According to AM05, MnFe6Al5 (Cmmm, no. 65) (remark: doubtful: it includes the strain energy of another functional's geometry) has a formation energy of -0.28 eV per atom.
At the MACE-MPA-0 (machine-learned potential) level, LiC2O2 (C2/m, no. 12) shows a formation energy of -1.24 eV per atom.
At the r2SCAN+D3(BJ) level, In2TeS4 (C2/m, no. 12) shows a formation energy of -0.52 eV per atom.
At the r2SCAN+D3(BJ) level, HfNbSnS6 (P-31c, no. 163) shows a formation energy of -1.17 eV per atom.
According to RPA@r2SCAN, Ir2RhAl4 (R-3m, no. 166) has a formation energy of -0.90 eV per atom.
According to r²SCAN, BaAgPO4 (P-42c) has a formation energy of -2.28 eV per atom.
According to vdW-DF2, BaPtCdGa2 (I-4m2) (remark: doubtful: it relaxed to a cell whose proportions differ from the given one's by over 8%) has a formation energy of -0.54 eV per atom.
At the PET-OMat-S (machine-learned potential) level, ordered HgS0.25Se0.75 (Amm2, no. 38) shows a formation energy of -0.17 eV per atom.